Calculated properties

At the PET-OMat-S+D3(BJ) (machine-learned potential) level, ZrSn3S8 (R-3m, #166) ((0001) biaxial strain, ε_∥ = +1.5%, ε_⊥ = 0) shows an energy difference ΔE with respect to the unstrained lattice of 3.463 meV atom⁻¹ and a half-trace of the in-plane stress tensor (compression negative) of 1.556 GPa. According to DFT-PBEsol, Ag5SbS4 (Cmc21, #36) (-1% (010) biaxial strain) has an energy difference ΔE with respect to the unstrained lattice of 0.577 meV atom⁻¹ and a half-trace of the in-plane stress tensor (compression negative) of -0.166 GPa.